| Compound | Symmetry | System | Functional | Remark | Result |
|---|---|---|---|---|---|
| TiPdPb | #216 | neutral lead antisite on the palladium site, supercell size: 24 atoms | PBEsol | doubtful: the moment doesn't fit the electron count, so bands are partly filled on this k-mesh | computed widest gap near the Fermi level 0.203 eV; computed gap between filled and empty levels 0.000 eV |
| Zr2TiGeO8 | #44 | - | r²SCAN | - | lattice constant a 6.618 Å; lattice constant b 6.640 Å; lattice constant c 6.201 Å |